| crystal | system | theory | remark | result |
|---|---|---|---|---|
| a Ga vacancy near the interface of Al2O3 on As-terminated In0.5Ga0.5As(001) | 8.3 Å into the In0.5Ga0.5As from interface 1, the upper As-terminated (001) face of In0.5Ga0.5As against Al2O3, at a site bonded to 4 As | HISS | one site in one model; the defect moves or rebonds away from this site; not converged with the cell's size; the same calculation in HSE06 missed its lab check | transition level above valence band of In0.5Ga0.5As (+1/-3) 0.74 eV |
| interstitial H near the pseudomorphic In0.5Ga0.5As/InP(001) interface | depth 8.9 Å in In0.5Ga0.5As from interface 1, As-bonded (1) at charge +1, Ga-bonded (1) at charge -1 | TASK | one site in one model; the same calculation in HSE06 missed its lab check | transition level above valence band of In0.5Ga0.5As (+1/-1) 0.68 eV |